Calculated properties

crystal; symmetry; functional; remark; result
RhPd3Pt3; R-3; r2SCAN meta-GGA; -; "ρλ product along the least favorable axis 9.06 ×10⁻¹⁶ Ω m²; degree of transport spin polarisation 27 %"
YZr2InN; P4/mmm; r2SCAN meta-GGA; -; DOS at E_F 0.72 per eV per atom
C10H7N3O5Zn; Cc; r²SCAN+rVV10 shifted to the HSE06 gap; -; "static index of refraction (electronic only) 1.80; electronic part of the relative permittivity (ε_el) 3.24; refractive index at a wavelength of 589 nm 1.84; birefringence in the long-wavelength limit 0.358; Δn at 589 nm 0.396; Abbe number V_d 25"
FeNi2CuN; P4/mmm; r2SCAN meta-GGA; -; "perceptual lightness L* 73; a* 4; b* value 3; CIELAB chroma 5"
Ba3CdPtO6; R-3c; HSE06 hybrid DFT; -; "theoretical minimum vertical gap between the valence and conduction bands 4.02 eV; theoretical band gap including spin-orbit coupling 3.69 eV; theoretical minimum direct band gap with spin-orbit coupling 3.81 eV"
Ca3Cr3(PO4)4; P-1; r²SCAN+U; -; K_0 78 GPa
NaCu2AsSe4; I-42m; r2SCAN meta-GGA; -; "principal EFG component V_zz at the Na site 0.85 ×10²¹ V/m²; EFG asymmetry parameter η at the Na site 0.00; absolute value of eQV_zz/h at the sodium nucleus 2.14 MHz; highest Na NQR frequency 1.07 MHz; principal EFG component V_zz at the Cu site 0.69 ×10²¹ V/m²; EFG asymmetry parameter η at the Cu site 0.00"
La2Ni6GaSi; C2/m; r2SCAN meta-GGA; -; "hyperbolic spectral bandwidth Δ(ħω) 0.00 eV; absorptive part ε_2 of the interband dielectric function averaged from 800 to 2500 nm 44"
KAgF4; I4/mcm; r2SCAN meta-GGA; -; "second-order elastic constant C11 37.2 GPa; second-order elastic constant C12 18.0 GPa; second-order elastic constant C13 24.7 GPa; second-order elastic constant C33 57.2 GPa; second-order elastic constant C44 7.6 GPa; second-order elastic constant C66 15.1 GPa"
Rb3NaV2O7; C2/m; r2SCAN meta-GGA; -; "effective electron mass in the b direction 6.1 m_e; electron effective mass along [101] 9.1 m_e; m_e* at 22° from [10−1] 22 m_e"
La2PdPt4Sb3; P-4m2; r2SCAN meta-GGA; -; DOS at E_F 0.45 per eV per atom
Pd3Pt3Ge2; Pmmm; r2SCAN meta-GGA; -; "interband ε_2 at 0.5 eV 19; interband ε_2 at 0.75 eV 22; interband ε_2 at 1 eV 25; interband ε_2 at 1.25 eV 28; interband ε_2 at 1.5 eV 29; interband ε_2 at 2 eV 44"
aluminium oxide (Al2O3); C2/c; r2SCAN meta-GGA; -; "electron effective mass for density of states calculations 0.45 m_e; conduction band effective density of states N_c at 300 K 7.5e+18 cm⁻³; energy separation to the next conduction band 3.74 eV; effective mass of a hole (m*_h) 3.4 m_e; m*_DOS,h 4.5 m_e; hole effective density of states (Nv) at 300 K 2.4e+20 cm⁻³"
AgPt2S4; Fd-3m; r2SCAN meta-GGA; -; "⟨q_Bader⟩(Ag) 0.43 e; ⟨q_Bader⟩(Pt) 0.50 e; ⟨q_Bader⟩(S) -0.36 e"
Rb4Y3PuO8; R-3m; r²SCAN+U; -; ΔH_f -2.95 eV/atom
copper(II) selenite (CuSeO3); P21/c; r²SCAN shifted to the HSE06 gap; -; "real part of the refractive index for E ∥ b at 589 nm 1.95; refractive index at 589 nm in a direction 17° from the a axis 2.03; principal refractive index at 589 nm (axis inclined 54° to c) 2.05"
In3TeSe3; R-3; r²SCAN+rVV10; -; "real part of the relative permittivity at 633 nm 7.9; dielectric loss factor ε″ at 633 nm wavelength 6.5"
Co2Ni13; P-1; r2SCAN meta-GGA; -; Co magnetic moment 2.00 Bohr magnetons
Ce3ZnS6; Cmc21; r2SCAN meta-GGA; -; "⟨q_Bader⟩(Ce) 1.97 e; ⟨q_Bader⟩(Zn) 0.95 e; ⟨q_Bader⟩(S) -1.14 e"
Pd6InSn; P4/mmm; r2SCAN meta-GGA; -; "orbital-resolved DOS at E_F for Pd 4d (eV⁻¹ per Pd atom) 0.62; orbital-resolved DOS at E_F for In 5s (eV⁻¹ per In atom) 0.19; orbital-resolved DOS at E_F for In 5p (eV⁻¹ per In atom) 0.18; orbital-resolved DOS at E_F for Sn 5s (eV⁻¹ per Sn atom) 0.16; orbital-resolved DOS at E_F for Sn 5p (eV⁻¹ per Sn atom) 0.23"
SrMgCu2; R-3m; r2SCAN meta-GGA; metallic, and in good metals electrons carry most of the heat; "κ_el at 300 K from the Wiedemann–Franz relation 64 W m⁻¹ K⁻¹; bulk/shear modulus ratio 2.41; longitudinal sound velocity 3.92 km s⁻¹; transverse sound velocity 2.02 km s⁻¹; mean sound velocity v_m 2.27 km s⁻¹; characteristic Debye temperature Θ 238 K; minimal lattice thermal conductivity (k_min) 0.55 W m⁻¹ K⁻¹"
Ba2GaBiAs; P21/m; r²SCAN+rVV10; -; "second-order elastic constant C11 41.3 GPa; second-order elastic constant C12 10.8 GPa; second-order elastic constant C13 19.3 GPa; second-order elastic constant C22 29.4 GPa; second-order elastic constant C23 24.8 GPa; second-order elastic constant C33 52.0 GPa"
MgCu2P2; P-3m1; r2SCAN meta-GGA; -; "⟨q_Bader⟩(Mg) 1.66 e; ⟨q_Bader⟩(Cu) 0.31 e; ⟨q_Bader⟩(P) -1.14 e"
C12H12O3SeW; P-1; r²SCAN+rVV10; -; effective mass of holes at an angle of 8° to [01−1] 45 m_e
Mn3Pt4Ga; I4/mmm; r2SCAN meta-GGA; -; "⟨q_Bader⟩(Mn) 0.99 e; ⟨q_Bader⟩(Pt) -0.93 e; ⟨q_Bader⟩(Ga) 0.75 e"
Ti6Fe5Rh; Cmmm; r2SCAN meta-GGA; -; ΔH_f -0.33 eV/atom
Ca3Pd4In4; Immm; r2SCAN meta-GGA; -; "unscreened Drude plasma energy 4.39 eV; minimum unscreened plasma energy over polarizations 4.03 eV; lowest volume plasmon energy E_p 10.97 eV; localized surface plasmon resonance quality factor −ε_1/ε_2 at 633 nm 0.76; opaque-surface solar absorptance α_sol 34 %; fraction of daylight transmitted by a 10-nm-thick film 36 %"
Ca2MnPd5Cu2; P4/mbm; r2SCAN meta-GGA; -; "Pd–Cu nearest-neighbor distance 2.51 angstrom; Ca–Cu nearest-neighbor distance 2.70 angstrom; Mn–Pd nearest-neighbor distance 2.76 angstrom"
Cs2SrSnO4; I-4; r2SCAN meta-GGA; -; "energy above the convex hull 58 meV per atom; E_coh 4.23 eV/atom; density 4.73 g/cm^3; E_form (SOC) -2.008 eV/atom"
lithium manganese arsenate (LiMnAsO4); Pnma; HSE06 hybrid DFT; -; magnitude of the largest Mn magnetic moment within atomic spheres 4.25 Bohr magnetons
MoSi2-type Ti2Pd; I4/mmm; r2SCAN meta-GGA; -; "second-order elastic constant C11 242 GPa; second-order elastic constant C12 100 GPa; second-order elastic constant C13 127 GPa; second-order elastic constant C33 182 GPa; second-order elastic constant C44 87.4 GPa; second-order elastic constant C66 69.9 GPa"
Fe2VSe3; P21/m; r²SCAN+rVV10; -; "Fe–Se nearest-neighbor distance 2.37 angstrom; Fe–Fe nearest-neighbor distance 2.39 angstrom; V–Se nearest-neighbor distance 2.52 angstrom"